Relaxed structures from a DFT study of the gas-phase protolysis MoH2(EtCp)2 + N2H4 → MoH(NH2NH)(EtCp)2 + H2

They can include metastable forms and fragments. Learned potentials proposed many of the starting structures.

A free molecule (14 C, 22 H, 1 Mo and 2 N atoms, singlet), relaxed in ωB97X-D3(BJ):
39
pbc="F F F"
Mo 0.195 0.49 0.254
C -3.188 -1.976 0.45
H -2.413 -2.167 -0.307
H -3.038 -2.671 1.292
H -4.168 -2.204 0.002
C -3.13 -0.521 0.903
H -3.899 -0.333 1.673
H -3.363 0.134 0.052
C -1.808 -0.108 1.482
C -0.745 -0.976 1.829
H -0.745 -2.056 1.706
C 0.314 -0.208 2.408
H 1.233 -0.607 2.833
C -0.102 1.153 2.379
H 0.438 1.995 2.803
C -1.403 1.224 1.766
H -2.018 2.115 1.651
C 3.112 -1.967 -1.074
H 2.363 -2.318 -0.347
H 4.002 -1.637 -0.516
H 3.413 -2.821 -1.701
C 2.543 -0.841 -1.932
H 3.319 -0.49 -2.637
H 1.712 -1.215 -2.551
C 2.06 0.356 -1.154
C 2.442 0.743 0.172
H 3.119 0.195 0.823
C 1.832 2.003 0.447
H 1.98 2.596 1.345
C 1.058 2.401 -0.698
H 0.513 3.335 -0.823
C 1.228 1.383 -1.668
H 0.743 1.351 -2.643
H 0.474 -1.084 -0.201
N -1.207 0.212 -1.208
H -1.058 -0.487 -1.919
N -1.903 1.294 -1.808
H -1.284 2.094 -1.924
H -2.619 1.612 -1.16
